DFT results

Crystal & System & Functional & Remark & Result \\
\hline
clean InP(110) slab & band of the C-H stretch of CH3 bonded to N (the lower in wavenumber of 2 such; one mode per cell) at the reacting site after the step SiMe3(NMe2) → SiMe3* + NMe2*, 1.5 nm² cell & PBEsol & not checked against measurements; the product may have lower forms & integrated IR absorption intensity per cell, polarised along the surface normal 13 km/mol \\
amorphous Ga2O3 & reaction Ga-O + NH3 → Ga-NH2 + H-O of one molecule with one Ga-O bond, mean over 3 typical bonds & rev-vdW-DF2 on r2SCAN+rVV10 geometries & the same calculation in r2SCAN+rVV10 missed its lab check on reaction energies; a learned potential made the glass; the search is unsure in glasses with a metal; at some sites the attacked bond doesn't fully break; at some sites it includes a lasting rearrangement of the glass & overall reaction energy from the free gas molecule and guest-free glass to the product (negative if downhill) 1.10 eV \\
a-In–Ga–Zn–O with cation ratio In:Ga:Zn = 1:4:1 & O atom (bonded to 2 Ga and 1 Zn; 3.93 Å from the defect) at interstitial H (charge +1; as a hydroxyl; nearest metals Ga at 2.2 Å, Zn at 2.4 Å, Ga at 2.7 Å, In at 2.8 Å and In at 2.9 Å) & r2SCAN & not checked against measurements; a learned potential made the glass; without the cell's charged background, about 0.2 eV higher per unit of positive charge; with the core hole its sign may differ & initial-state O 1s core-level shift (CLS) from the mean O binding energy in the defect-free film -0.06 eV; initial-state O 1s core-level binding energy shift relative to the same atom in the defect-free structure 0.19 eV \\
bare TiN(100) & C atom (in C6H5CoO; bonded to H, 2 C and Co; one of 5 alike) of the adsorbed product of the step CoCp(CO)2 → Co(C5H5)(CO)* + CO*, coverage 0.86 per nm² & RPBE ΔSCF on r2SCAN+rVV10 geometries & not checked against measurements; the product may have lower forms & core-level C 1s binding-energy shift (relative to C bonded to H, 2 C and Co in gaseous CoCp(CO)2, after adding the adsorbate-free surface's work function) -3.57 eV \\
vacancy-compensated Pr-doped Pca2₁ Hf₀.₅Zr₀.₅O₂, Pr on 12.5% of cation sites and vacancies on 3.12% of O sites & stress-free, one quasi-random Hf14Zr14Pr4O62 cell & LDA & not checked against measurements & mean high-frequency relative permittivity 5.20 \\
short-circuited TaN(111)/wz-Al₀.₈₆B₀.₁₄N(0001)/TaN(111) heterostructure with each electrode terminated by its N plane & 8 cation planes thick, ordered alloy with zigzag chains of the rarer cation, rock-salt TaN strained to fit the film, single domain & RPBE on r2SCAN+rVV10 geometries & the same calculation in r2SCAN+rVV10 missed its lab check; an electrode reconstructed; an interface reacted; includes any change in the interface's bonding & electron barrier change ΔΦ_n upon polarization switching (away from the electrode minus toward it) -0.61 eV \\
GaAs(100)-(2×2), ending in As-S pairs & recoil ejection of AsS from the surface, kick along the outward normal to the group AsS as a whole with ligands that it shared with its neighbours, which has 2 As-Ga and 2 S-Ga bonds to the surface and whose As is outermost, 1.28 nm² cell at 0 K & r2SCAN & - & mean length of its As-Ga bonds to the surface before the kick 2.52 Å; mean length of its S-Ga bonds to the surface before the kick 2.44 Å; length of the group's internal As-S bond before the kick 2.36 Å; group Bader charge q_Bader before recoil -0.86 e; Bader charge on the kicked As atom before the kick -0.10 e; pre-recoil average Bader net charge of the gallium atoms bonded to it 0.77 e \\
fourth transition state in the aqueous cleavage of the Sc-O bond of ScF2(H2O)-OSc(OH)2(H2O) (a cluster model of Sc2O3) by H2O2 (keeping its O-O bond) & 3 further explicit waters, etchant at 1 mol/L, a path on which the metal first binds the new group; at this point: Sc-O breaks & ωB97M-V/SMD//B3LYP-D4 & - & bond order (Wiberg) of the Sc–O linkage to the departing fragment 0.07; IAO net charge q(Sc) of the central atom 1.46 e; IAO-derived partial atomic charge on the O being displaced -0.84 e \\